Simulation summary

## amorphous Hf-Y-Al-O-N (cation ratio Hf:Y:Al = 58:30:12, N/(N+O) = 0.43)
r2SCAN+rVV10 results
remark: a learned potential made the glass
density ρ: 7.717 g/cm3
elastic modulus: 140 GPa
average cation coordination number: 5.67
mean bond length ⟨d⟩: 2.168 Å
E_form: -2.80 eV/atom

## amorphous HfTaZrOx (Hf:Ta:Zr = 65:22:13)
r2SCAN+rVV10 results
remark: a learned potential made the glass
density ρ: 8.608 g/cm3
elastic modulus: 140 GPa
average cation coordination number: 6.33
mean bond length ⟨d⟩: 2.083 Å
E_form: -3.55 eV/atom